r²SCAN+rVV10 gives a surface O atom (bonded to H and Si, and to Ga of the adsorbate; donating an H bond to O; 0.1 Å below the adsorbate-free surface's top heavy atom) beside the adsorbed product of the step Ga-O-H* + Hf(NMe2)4 → Ga-O-Hf(NMe2)3* + HNMe2 (earlier: GaMe3 binds at O-H and loses Me as CH4, then H2O replaces the grafted group's Me with OH, releasing CH4 (twice)) on α-cristobalite SiO2(101) surface with 4.9 single silanol groups per nm² (coverage 0.61 × 10¹⁴ cm⁻²) (remark: the product may have lower forms) a bond length O-H of 0.98 Å, a bond length O-Si of 1.68 Å, a bond length O-Ga (to the adsorbate) of 2.03 Å and a hydrogen-bond length from H to its acceptor (donated to O) of 2.08 Å.